According to PBEsol, CsKTeCl₄I₂ [I-4m2] has an atomic volume of 35 Å3/atom.

At the r2SCAN+rVV10 level, a substitutional K impurity at the Sr site (site 2 of 2) in pseudowollastonite-type strontium metasilicate (1 out of 6) shows a substitution energy E_sub of 5.8 eV.